First-principles data

[r²SCAN shifted to the HSE06 gap] cobalt antimony sulfide in #198: RI (long-wavelength limit) = 4.14, optical dielectric constant = 17.2, refractive index n (λ = 589 nm) = 5.66, direct absorption onset at α = 1 μm⁻¹ = 1.59 eV, computed absorption edge offset above Eg = 0.18 eV, direct absorption onset at α = 10 μm⁻¹ = 1.87 eV